First-principles data

Crystal	Space group	System	Method	Remark	Highest phonon wavenumber at q = 0 (without LO–TO splitting) [cm^-1]
BaPdO3	P6_3mc	+2.4% uniaxial strain along [11-20]	PBEsol	without LO-TO splitting	599